Calculated properties

W2SeTe3 [P21/m] was studied in r2SCAN+D3(BJ), where its ⟨d_NN⟩ (W site, 8-fold coordination) equals 2.742 angstrom.